## low-density a-InGaZnO4 model with ρ = 4.75 g·cm⁻³, In atom (bonded to 5 O at 2.10 to 2.18 Å), pristine structure from quench run 6
LAK on r2SCAN geometries results
remark: such values missed their lab check, which had only other elements; a learned potential made the glass
quadrupole coupling C_Q of ¹¹⁵In: 240 MHz